formula  symmetry  system  method  remark  result
low-density a-InGaZnO4 (ρ = 5.53 g/cm³)  -  Zn atom (bonded to 3 O and 1 H; to 3 O without the defect; 1.72 Å from the defect) at interstitial H (charge -1; as H on metal; nearest metals Zn at 1.7 Å, Zn at 1.7 Å, Ga at 3.3 Å, Zn at 3.5 Å and In at 3.7 Å)  LAK on r2SCAN geometries  such values missed their lab check; a learned potential made the glass; usually not the lowest form at this charge  ⁶⁷Zn NMR quadrupolar coupling parameter C_Q -15.2 MHz
hexagonal GaN  -  Be replacing Ga (Be(Ga)), charge -1, no free-carrier scattering, 1e20 defects/cm³  HSE06 (partly with r2SCAN force constants) + T-matrix and Boltzmann transport  the same calculation in r2SCAN missed its lab check on dopants that give free carriers; the defect's scattering is probably a little low  average inverse relaxation time for phonon-defect scattering at 1 THz (force-constant change ΔK only) 0.0067 ns⁻¹; average inverse relaxation time for phonon-defect scattering at 1.5 THz (force-constant change ΔK only) 0.045 ns⁻¹; average inverse relaxation time for phonon-defect scattering at 2 THz (force-constant change ΔK only) 0.19 ns⁻¹; average inverse relaxation time for phonon-defect scattering at 3 THz (force-constant change ΔK only) 1.5 ns⁻¹; average inverse relaxation time for phonon-defect scattering at 4 THz (force-constant change ΔK only) 10 ns⁻¹; average inverse relaxation time for phonon-defect scattering at 6 THz (force-constant change ΔK only) 32 ns⁻¹
amorphous Na2Si2O5 network  -  reaction Si-O + H2O → Si-OH + H-O of one molecule with one Si-O bond, at one 1.67 Å bond picked for a low product, with the attacked Si bonded to 4 O, and the leaving O to 2 Si and 1 Na at angles of 92° and 150° to the bond  rev-vdW-DF2 on r2SCAN+rVV10 geometries  barely checked against measurements; a learned potential made the glass; other bonds change too; probably about 0.2 eV too low, to judge by coupled cluster on molecules; the search is unsure in glasses with a metal  transition state energy E_TS (referenced to the free gas and pristine glass) 0.72 eV
indium gallium oxide (amorphous, 3 In per 1 Ga)  -  O atom (bonded to 2 In and 2 Ga; to 1 In and 2 Ga without the defect; 2.84 Å from the defect) at an O vacancy (charge 0; the missing O was bonded to 3 In and 1 Ga; nearest metals Ga at 1.5 Å, In at 1.8 Å, In at 2.4 Å, In at 3.3 Å and Ga at 3.3 Å)  HSE06 on r2SCAN geometries  such values missed their lab check; a learned potential made the glass  ¹⁷O quadrupolar coupling constant C_Q 3.67 MHz
XeF2 adsorbed on AlN(0001), with NH2 on three in four of the top Al atoms and NH3 on the rest  -  coverage 1.00 per nm², reacted: split into Xe (unbound), F (unbound) and F (on Al), 2 Xe-F bonds opened  rev-vdW-DF2//r2SCAN+rVV10  not checked against measurements; the slab has an unscreened polarization field; other products may be lower  reaction energy for chemisorption from the gas, with reaction at the surface (negative = exothermic) -4.17 eV
reaction Al(iPr-amd)I* → AlI* + iPr-amd* on Al-terminated θ-CuAl2(001)  -  iPr-amd: N,N'-diisopropylacetamidinate  optB88-vdW//rev-vdW-DF2  this method puts whole depositions too far uphill  ΔE_rxn (species adsorbed separately) 0.21 eV
indium gallium oxide (amorphous, 1 In per 1 Ga)  -  O atom (bonded to 2 In and 1 Ga; 2.94 Å from the defect) at interstitial H (charge -1; as H on metal; nearest metals Ga at 1.6 Å, Ga at 2.5 Å, Ga at 2.5 Å, In at 2.9 Å and Ga at 3.2 Å)  LAK on r2SCAN geometries  such values missed their lab check; a learned potential made the glass; usually not the lowest form at this charge  ¹⁷O quadrupolar coupling constant C_Q 4.67 MHz
TiO2 with a rutile-type crystal structure  -  (110) film strained 50% of the way to the lattice of SnO2, space group Ima2, the ideal rutile cell's axes a ≤ b, single domain at 0 K and fixed strain  r2SCAN+rVV10 with PBEsol's Born charges and ε∞  this method missed its lab check; the cell is polar, so this may be a frozen ferroelectric's response; undoped rutile TiO2 comes out much too soft  mean static dielectric constant ε_0 303; out-of-plane static dielectric constant 99.5; static relative permittivity along the a axis 140; static permittivity in the b direction 140; static dielectric constant along c 630
I2 adspecies on the Si termination of tetragonal MoSi2(112)  -  -  rev-vdW-DF2  -  smallest bond length between I of the adsorbate and Si of the surface 2.58 Å; I–I bond length in the adsorbate 2.98 Å
clean (001) face of TiSi2 in the C54 structure  -  surface Ti atom (bonded to 8 Si, and to F of the adsorbate; 0.1 Å above the adsorbate-free surface's top heavy atom; one of 4 alike) beside reacted MoF6 (split into F4Mo (on Si and Ti) and 2 × F (on Ti)), coverage 0.64 per nm²  r2SCAN+rVV10  the thin slab distorts; the surface is metastable, as it has a lower form; other products may be lower  minimum Ti–Si bond length 2.60 Å; d_max(Ti–Si) 2.87 Å; length of the Ti-F bond to the adsorbed species 1.98 Å
elementary step CH3C(CH2)CH2* + * → CH3C(CH)CH2* + H* on RuAl(100) with Al termination  -  -  r2SCAN+rVV10//rev-vdW-DF2  the same calculation in rev-vdW-DF2 missed its lab check  activation energy from the adsorbed reactant 1.56 eV
gas-phase reaction HCl + Si(NH2)3 → H + SiCl(NH2)3  -  second reactant: a molecular model of a K centre, which is a threefold Si with an unpaired electron; surface modeled: silicon nitride  PW6B95-D3(BJ)//ωB97X-D3(BJ)  not checked against measurements  activation enthalpy at 298 K relative to the separated reactants on the doublet surface 24.8 kJ mol⁻¹
clean (111) surface of platinum  -  reaction AcOH → OAc* + H* (by O-H scission; AcOH = acetic acid), 1.07 nm² cell, gas at 10 Pa  transition-state theory on optB88-vdW//r2SCAN+rVV10  r2SCAN+rVV10 missed its lab check on sticking probabilities; its electronic state is in doubt  Arrhenius activation energy E_a with the adsorbed state as initial state, T = 250 °C 0.47 eV; log10 k_fwd (k_fwd in s⁻¹, adsorbed reactant) at 250 °C 7.9; log10 of the rate constant of the reverse reaction in s⁻¹ at 250 °C 8.2; log10 of the reaction probability per impingement at T = 250 °C -2.6
dissociative (e,2e) ionization of gas-phase Rh(C2H4)(CO) to CO⁺ and neutral Rh(C2H4)  -  -  CCSD(T)//ωB97X-D3(BJ)  not checked against measurements  minimum energy thermochemically required for the reaction at 0 K 15.70 eV
4H-SiC  P63mc  W replacing Si (W(Si)), 4H polytype, quasi-cubic (k) Si site, charge +2, no free-carrier scattering, 1e20 defects/cm³  r2SCAN + T-matrix and Boltzmann transport  this method missed its lab check on dopants that give free carriers; the defect's scattering is probably a little low  average inverse relaxation time for phonon-defect scattering at 2 THz 3.9 ns⁻¹; average inverse relaxation time for phonon-defect scattering at 3 THz 58 ns⁻¹; average inverse relaxation time for phonon-defect scattering at 4 THz 620 ns⁻¹; average inverse relaxation time for phonon-defect scattering at 6 THz 150 ns⁻¹; average inverse relaxation time for phonon-defect scattering at 8 THz 89 ns⁻¹; average inverse relaxation time for phonon-defect scattering at 12 THz 94 ns⁻¹
polar orthorhombic (Pca21) HfO2 with N on 3.12% of the anion sites and compensating vacancies on 1.56% of the O sites  -  (111) film at -2% biaxial strain, Hf32O61N2 cell  r2SCAN+rVV10  -  volume per cation 32.51 Å3; mean polar displacement of the anions from their fluorite sites 0.282 Å; in-plane film stress, averaged over the two in-plane directions (tensile > 0) -8.2 GPa